Q: What does r2SCAN+rVV10 give for a surface Ti atom (bonded to 6 Si, and to O of the adsorbate; level with the adsorbate-free surface's top heavy atom) beside reacted N2O (split into N2 (on Ti) and O (on Si and Ti)) on pristine C54 TiSi2(001) (coverage 0.64 per nm²) (remark: the thin slab distorts; the surface is metastable, as it has a lower form; other products may be lower)?
A: The minimum Ti–Si bond length is 2.55 Å, the longest Ti–Si bond length is 2.95 Å and the Ti–O(ads) bond length is 1.88 Å.